We ran HSE06 on an N dangling bond (backed by two Si) with added H near the interface of SiO2 on Si3N4 (model 2) (1.2 Å into the a-Si3N4 from interface 2) (remark: one site in one model; shallow levels aren't counted; a lower structure may be missing) and found that its charge state stable throughout the band gap of amorphous Si3N4 is 0.00 e.